Simulation summary

Compound	Space group	Case	Method	Density of states within about 0.2 eV of the Fermi level [states/eV per atom]
θ-Al2Cu	I4/mcm, tetragonal	-0.75% axial strain in the [100] direction	OFR2	0.338